formula  symmetry  system  theory  result
MgCd5ZnTe7  R3m  neutral Te vacancy (site 6 of 7), 42-atom cell, from the pure elements  PET-MAD-S 1.6 (machine-learned potential)  defect formation enthalpy ΔH_f 2.8 eV
La3Bi2Te  P-3m1  neutral Bi-on-Te antisite, 24-atom cell  r2SCAN+SOC  D(E) averaged from about 0.4 eV below to about 0.4 eV above E_F 0.354 states/eV per atom